Simulation summary

## a-Ga19Ge28Se53
r2SCAN+rVV10 results
remark: a learned potential made the glass
harmonic heat capacity at 100 K: 0.228 J/(g K)
harmonic heat capacity at 150 K: 0.274 J/(g K)
harmonic heat capacity at 200 K: 0.296 J/(g K)
harmonic heat capacity at 250 K: 0.308 J/(g K)
harmonic heat capacity at 300 K: 0.314 J/(g K)
harmonic heat capacity at 400 K: 0.321 J/(g K)

## amorphous Ti42N36Zr22
r²SCAN results
remark: a learned potential made the glass
harmonic heat capacity at 100 K: 0.200 J/(g K)
harmonic heat capacity at 150 K: 0.301 J/(g K)
harmonic heat capacity at 200 K: 0.370 J/(g K)
harmonic heat capacity at 250 K: 0.418 J/(g K)
harmonic heat capacity at 300 K: 0.450 J/(g K)
harmonic heat capacity at 400 K: 0.488 J/(g K)

## a-Ge30Te43Se27
r2SCAN+rVV10 results
remark: a learned potential made the glass
harmonic heat capacity at 100 K: 0.190 J/(g K)
harmonic heat capacity at 150 K: 0.219 J/(g K)
harmonic heat capacity at 200 K: 0.233 J/(g K)
harmonic heat capacity at 250 K: 0.240 J/(g K)
harmonic heat capacity at 300 K: 0.244 J/(g K)
harmonic heat capacity at 400 K: 0.249 J/(g K)

## a-Ga26Ge20Se54
r2SCAN+rVV10 results
remark: a learned potential made the glass
harmonic heat capacity at 100 K: 0.227 J/(g K)
harmonic heat capacity at 150 K: 0.274 J/(g K)
harmonic heat capacity at 200 K: 0.296 J/(g K)
harmonic heat capacity at 250 K: 0.308 J/(g K)
harmonic heat capacity at 300 K: 0.315 J/(g K)
harmonic heat capacity at 400 K: 0.322 J/(g K)

## a-Al0.9Si0.1O0.997N0.369
r2SCAN+rVV10 results
remark: a learned potential made the glass
harmonic heat capacity at 100 K: 0.208 J/(g K)
harmonic heat capacity at 150 K: 0.379 J/(g K)
harmonic heat capacity at 200 K: 0.534 J/(g K)
harmonic heat capacity at 250 K: 0.664 J/(g K)
harmonic heat capacity at 300 K: 0.768 J/(g K)
harmonic heat capacity at 400 K: 0.915 J/(g K)

## amorphous Hf70La23Si7 oxynitride with 43% N
r2SCAN+rVV10 results
remark: a learned potential made the glass
harmonic heat capacity at 100 K: 0.122 J/(g K)
harmonic heat capacity at 150 K: 0.173 J/(g K)
harmonic heat capacity at 200 K: 0.214 J/(g K)
harmonic heat capacity at 250 K: 0.244 J/(g K)
harmonic heat capacity at 300 K: 0.266 J/(g K)
harmonic heat capacity at 400 K: 0.295 J/(g K)

## a-Si0.77B0.23O0.313N1.048
r2SCAN+rVV10 results
remark: a learned potential made the glass
harmonic heat capacity at 500 K: 1.01 J/(g K)
harmonic heat capacity at 600 K: 1.09 J/(g K)

## a-In10Ge23As35Se32
r2SCAN+rVV10 results
remark: a learned potential made the glass
harmonic heat capacity at 500 K: 0.307 J/(g K)
harmonic heat capacity at 600 K: 0.309 J/(g K)

## amorphous 90SiO2·10BaO
r2SCAN+rVV10 results
remark: a learned potential made the glass
harmonic heat capacity at 100 K: 0.243 J/(g K)
harmonic heat capacity at 150 K: 0.367 J/(g K)
harmonic heat capacity at 200 K: 0.472 J/(g K)
harmonic heat capacity at 250 K: 0.559 J/(g K)
harmonic heat capacity at 300 K: 0.633 J/(g K)
harmonic heat capacity at 400 K: 0.746 J/(g K)

## amorphous 59HfO2·30SiO2·11ZrO2
r2SCAN+rVV10 results
remark: a learned potential made the glass
harmonic heat capacity at 500 K: 0.412 J/(g K)
harmonic heat capacity at 600 K: 0.430 J/(g K)

## amorphous Ge17Sn14Se69
r2SCAN+rVV10 results
remark: a learned potential made the glass
harmonic heat capacity at 500 K: 0.293 J/(g K)
harmonic heat capacity at 600 K: 0.295 J/(g K)

## a-Si14Sb15Se71
r2SCAN+rVV10 results
remark: a learned potential made the glass
harmonic heat capacity at 500 K: 0.310 J/(g K)
harmonic heat capacity at 600 K: 0.313 J/(g K)

## amorphous 54La2O3·24Y2O3·22Al2O3
r2SCAN+rVV10 results
remark: a learned potential made the glass
harmonic heat capacity at 100 K: 0.184 J/(g K)
harmonic heat capacity at 150 K: 0.266 J/(g K)
harmonic heat capacity at 200 K: 0.325 J/(g K)
harmonic heat capacity at 250 K: 0.366 J/(g K)
harmonic heat capacity at 300 K: 0.395 J/(g K)
harmonic heat capacity at 400 K: 0.432 J/(g K)

## a-Ge35Te50Se15
r2SCAN+rVV10 results
remark: a learned potential made the glass
harmonic heat capacity at 100 K: 0.188 J/(g K)
harmonic heat capacity at 150 K: 0.215 J/(g K)
harmonic heat capacity at 200 K: 0.228 J/(g K)
harmonic heat capacity at 250 K: 0.234 J/(g K)
harmonic heat capacity at 300 K: 0.238 J/(g K)
harmonic heat capacity at 400 K: 0.242 J/(g K)

## amorphous Zr62W38
r²SCAN results
remark: a learned potential made the glass
harmonic heat capacity at 500 K: 0.195 J/(g K)
harmonic heat capacity at 600 K: 0.195 J/(g K)

## amorphous Hf46Zr36Al18 oxynitride with 13% N
r2SCAN+rVV10 results
remark: a learned potential made the glass
harmonic heat capacity at 100 K: 0.136 J/(g K)
harmonic heat capacity at 150 K: 0.210 J/(g K)
harmonic heat capacity at 200 K: 0.270 J/(g K)
harmonic heat capacity at 250 K: 0.315 J/(g K)
harmonic heat capacity at 300 K: 0.348 J/(g K)
harmonic heat capacity at 400 K: 0.391 J/(g K)